First-principles data

DFT-r2SCAN gives Cu on Si sites at the (211) twin boundary in C11b MoSi2 (on a Si site at a distance of 3.4 Å from the grain boundary plane, 1 solute atom per 0.85 nm² of boundary) (remark: not checked against measurements) a solute binding energy relative to a substitutional site in bulk MoSi2, negative if bound of -0.30 eV.